Compound, Case, Theory, Remark, "E_sol (monoclinic TaON consumed, monoclinic ZrO2 released) [eV per Ta]", Magnitude of the doping-induced change in the vacuum-level step [eV]
M-phase (P21/c) ZrO2 (001) film with 6 layers of metal ions and vacuum on both sides, "(2×1) surface supercell, unpassivated, 1 Ta_Zr + 1 N_O per 54 Å², dopants in the central layers", r2SCAN on r2SCAN+rVV10 geometries, not checked against measurements, 0.532, 0.17